DFT results

crystal, space group, system, functional, remark, result
Pd, -, "rhenium at a substitutional site (RePd), site fraction 1/27", r²SCAN, -, length of lattice vector a 3.903 Å; average distance from the dopant site to its 12 nearest neighbors 2.711 Å; volume change per atom -0.239 %
YbCoIn5, P4/mmm, "neutral In vacancy (12-fold site), 28-atom cell", PBEsol, "doubtful: the average over energy may be far from the value at the Fermi level itself, and can even change the other way", density of states N(E) averaged over approximately EF ± 0.4 eV 1.536 states/eV per atom
KSmS2(11-20), "R-3m, rhombohedral", thickness t = 4.1 Å, PBEsol+SOC, -, density of states N(E) averaged over approximately EF ± 0.2 eV 1.980 states/eV per atom; maximum spin magnetic moment on a single atom 5.117 μB; maximum absolute local orbital moment 2.075 μB
TaMoSi, -, "(010) film, about 12 Å thick ({100} on the underlying tetragonal axes)", PBEsol, -, length of lattice vector a 4.994 Å; length of lattice vector b 6.004 Å; mean distance to the closest neighbouring atom 2.521 Å; out-of-plane distance between the outermost atoms 10.44 Å